RPBE run on Pd-alloyed Ru(0001), with a top-layer Pd fraction of 0.25 (remark: the added element's arrangement is assumed) finished: work function = 4.81 eV
PBEsol run on Cu [Fm-3m], (132) facet, off-cut from (111), not reconstructed (remark: not checked against measurements) finished: work function = 4.52 eV; vs observed: Cu (Fm-3m): work function 4.4 eV (solid, thermionic emission)